Computed values

Compound  Symmetry  Case  Functional  Remark  Result
CdNiPdSc  P4_2/mmc, #131  -  DFT-r2SCAN  -  density of states within about 0.4 eV of the Fermi level 0.597 states/eV per atom; energy relative to the F-43m order 64.07 meV/atom
Mg2Hg2Zn3CuS8  Pm  -  optPBE-vdW  doubtful: it includes the strain energy of another functional's geometry  formation energy -0.77 eV/atom
CoHf4Ru3  Pmmm, #47  +1% biaxial strain in the (001) plane  DFT-PBEsol  -  density of states within about 0.2 eV of the Fermi level 0.545 states/eV per atom; spin polarisation near the Fermi level 22.14 %; largest spin moment on one atom 0.488 μB; energy relative to the unstrained cell 3.154 meV/atom; mean in-plane stress, positive in tension 3.094 GPa
AlO6RuSc2  R-3, #148  -  DFT-r2SCAN  -  largest spin moment on one atom 0.831 μB